First-principles data

isotropic Eliashberg theory in r2SCAN predicts that inverse perovskite Sc3InN has a superconducting temperature by isotropic Eliashberg theory in r2SCAN, with any correction for spin-orbit coupling of 0.0 K.
isotropic Eliashberg theory in r2SCAN gives B1 titanium carbide a superconducting temperature by isotropic Eliashberg theory in r2SCAN, with any correction for spin-orbit coupling of 0.0 K.